DFT results

formula, space group, system, method, remark, ⁷⁵As NQCC [MHz]
zinc-blende GaAs, F-43m, "Se on As's site next to a vacancy of Ga, charge -1, spin 1/2, about Cs symmetry, nucleus: As with 4 Ga at 2.45 to 2.47 Å, 4.16 Å from the atom with the most spin, mean of 2 alike", r2SCAN on HSE06 geometries, "probably depends on the cell's size; rough, as it's sensitive to the k-mesh", 9.74